Calculated properties

Compound  Space group  Method  CIELAB lightness L*  CIELAB red-green coordinate a*  b* (CIELAB color)  CIELAB chroma C*
LaPt₂ZnGa₂  P-3m1, #164  DFT-r2SCAN  76  4  7  8